Within PBEsol, ThGa in R-3m is found to have a density of 9.462 g/cm³, a mean distance to the nearest neighbour of 3.061 Å and a shortest distance from Ga to another atom of 3.061 Å.

Within PBE, CaCuOS in Pmmm is found to have a volume of 16.8 Å³ per atom.

HfSi₃O₈ in P3m1 was studied in HSE06, where its calculated smallest direct gap equals 6.049 eV.

Zr2N2O in I4/mmm was studied in MACE-MPA-0 (machine-learned potential), where its elastic Debye temperature equals 279.0 K.